DFT results

Crystal, Symmetry, System, Functional, Remark, Work function [eV]
LuIrAl(10-10) surface, P-62m, 12.0 Å slab, PBEsol, -, 3.35
HfZr3Pd2(110) surface, P4mm, 9.3 Å slab, PBEsol, -, 3.85
Pt3Ag2(10-11) surface, R-3m, 9.6 Å slab, vdW-DF-C09, doubtful, 5.11
Pd3Ge(010) surface, Pnma, 3.9 Å slab, r2SCAN+SOC, -, 4.46
Ag2In(001) surface, I4_1/amd, 12.6 Å slab, PBEsol, -, 4.30
TaMoN2(11-20) surface, P-6m2, 7.2 Å slab, BEEF-vdW, -, 4.14
Pt3S4Te2(010) surface, C2/m, 11.3 Å slab, HSE06, -, 5.68
Fe2Pt2Pd5, C2/m, "(100) surface, 8.2 Å film", HSE06, -, 4.43